Task: estimate the DFT-r2SCAN result for Cs3Bi7O9Te3 (P-3).
Answer: magnetic moment per atom 0.00 μ_B/atom

Q: What does r2SCAN+rVV10 give for Rb2HgSe2 (I4/mmm)?
A: The magnetic moment per atom is 0.00 μ_B/atom.

Task: estimate the DFT-r2SCAN result for CaIrSi (P4/nmm).
Answer: magnetic moment per atom 0.00 μ_B/atom

Task: estimate the r2SCAN+rVV10 result for Sr2BeSiH2 (P63/mmc).
Answer: magnetic moment per atom 0.00 μ_B/atom

Q: What does DFT-r2SCAN give for Mn3Pd6Pb (P4/mmm)?
A: The magnetic moment per atom is 0.02 μ_B/atom.

Q: What does r2SCANh give for BiAuO2 (Cmcm)?
A: The magnetic moment per atom is 0.00 μ_B/atom.

Q: What does r2SCAN+rVV10 give for CdZn2Se3 (Cc)?
A: The magnetic moment per atom is 0.00 μ_B/atom.

Task: estimate the DFT-r2SCAN result for Zr3TiC4 (C2/m).
Answer: magnetic moment per atom 0.00 μ_B/atom

Task: estimate the r2SCAN+rVV10 result for Be2SnGeP4 (I-4).
Answer: magnetic moment per atom 0.00 μ_B/atom

Task: estimate the DFT-PBEsol result for TlCO3 (Cmcm).
Answer: magnetic moment per atom 0.00 μ_B/atom

Task: estimate the DFT-PBEsol result for stannite Cu2ZnSiTe4 (I-42m).
Answer: magnetic moment per atom 0.00 μ_B/atom

Q: What does DFT-r2SCAN give for Ba3Si6O12N2 (Cm)?
A: The magnetic moment per atom is 0.00 μ_B/atom.

Task: estimate the DFT-HSE06 result for MgZnSi2N4 (P21).
Answer: magnetic moment per atom 0.00 μ_B/atom

Task: estimate the DFT-r2SCAN result for Mn2Ni3Ga (Immm).
Answer: magnetic moment per atom 1.60 μ_B/atom

Q: What does HSE06+D3 give for Cd3(OH)2Cl4 (R-3m)?
A: The magnetic moment per atom is 0.00 μ_B/atom.

Q: What does r2SCAN+rVV10 give for MnZn5Sn5SiSb3As9 (P1) (remark: the magnetic order is undecided)?
A: The magnetic moment per atom is 0.21 μ_B/atom.

Q: What does r2SCAN+U give for Nb3Cu2Tl2 (P4/mmm)?
A: The magnetic moment per atom is 0.00 μ_B/atom.

Task: estimate the DFT-r2SCAN result for Hf2Ru5Ga2 (P-3m1) (remark: the magnetic order is undecided).
Answer: magnetic moment per atom 0.00 μ_B/atom

Task: estimate the DFT-r2SCAN result for Hf4N5 (C2/m).
Answer: magnetic moment per atom 0.00 μ_B/atom

Q: What does HSEsol give for Cs2MgGeTe2Se2 (P-421m)?
A: The magnetic moment per atom is 0.00 μ_B/atom.

Task: estimate the r2SCAN+rVV10 result for ZnAl6As4Se4 (I-4m2).
Answer: magnetic moment per atom 0.00 μ_B/atom

Task: estimate the DFT-r2SCAN result for Ba4La3Ge13 (Cmcm).
Answer: magnetic moment per atom 0.00 μ_B/atom

Task: estimate the r2SCANh result for CuZn10GaS12 (P3).
Answer: magnetic moment per atom 0.00 μ_B/atom

Task: estimate the DFT-r2SCAN result for MnScHf3N5 (P3m1).
Answer: magnetic moment per atom 0.00 μ_B/atom

Q: What does r2SCAN+rVV10 give for Sn2S3 (R-3)?
A: The magnetic moment per atom is 0.00 μ_B/atom.

Q: What does DFT-PBEsol give for Hf2Zr2WC5 (P63/mmc)?
A: The magnetic moment per atom is 0.00 μ_B/atom.

Task: estimate the DFT-r2SCAN result for CaTi6VN8 (Fm-3m).
Answer: magnetic moment per atom 0.00 μ_B/atom

Task: estimate the r2SCAN+rVV10 result for NiRhBi4 (P2/m).
Answer: magnetic moment per atom 0.00 μ_B/atom

Q: What does DFT-HSE06 give for AlB31N32 (P-43m)?
A: The magnetic moment per atom is 0.00 μ_B/atom.

Task: estimate the DFT-r2SCAN result for Yb2Si5N8 (Pmn21).
Answer: magnetic moment per atom 0.00 μ_B/atom

Task: estimate the DFT-HSE06 result for AlIrTa2O8 (P-421m).
Answer: magnetic moment per atom 0.00 μ_B/atom

Task: estimate the r2SCAN+rVV10 result for CdAl6As4Se4 (F-43m).
Answer: magnetic moment per atom 0.00 μ_B/atom